First-principles data

crystal & symmetry & case & theory & energy difference ΔE with respect to the unstrained lattice [meV atom⁻¹] & direction-averaged in-plane stress σ$_{ip}$ (positive for tension) [GPa] \\
\hline
Ag$_2$Cd & Immm, no. 71 & ε$_{biax}$ = -1.2% in the (001) plane & PET-OMat-S (machine-learned potential) & 1.924 & -1.382 \\